MACE-MPA-0 (machine-learned potential) gives GeS2 [Pa-3, no. 205] (remark: doubtful: it includes the strain energy of another functional's geometry) an energy per atom referenced to the I-42d structure of 429.6 meV atom⁻¹.
PBEsol gives CuInS2 [R3m, no. 160] an energy per atom referenced to the I-42d structure of 64.36 meV atom⁻¹.
HSE06 gives AgInTe2 [P-4m2, no. 115] (remark: doubtful: it includes the strain energy of another functional's geometry) an energy per atom referenced to the I-42d structure of 10.47 meV atom⁻¹.
PET-OMAD-S (machine-learned potential) gives AgAlSe2 [P3m1] an energy per atom referenced to the I-42d structure of 50.63 meV atom⁻¹.
rev-vdW-DF2 predicts that CuAu-type CuInTe2 (remark: doubtful: it includes the strain energy of another functional's geometry) has an energy per atom referenced to the I-42d structure of 4.93 meV atom⁻¹.
PBEsol+D3(BJ) predicts that orthorhombic SiS2 [Ibam, no. 72] (remark: doubtful: it includes the strain energy of another functional's geometry) has an energy per atom referenced to the I-42d structure of 30.87 meV atom⁻¹.